Calculated properties

Crystal  System  Functional  Remark  E_seg,min (from a bulk Ru substitutional site, negative if bound) [eV]
zinc impurity at the (11-21)[1-100] symmetric tilt boundary in hexagonal close-packed ruthenium  solute coverage of one atom per 0.84 nm²  RPBE  the same calculation in r2SCAN missed its lab check  -0.56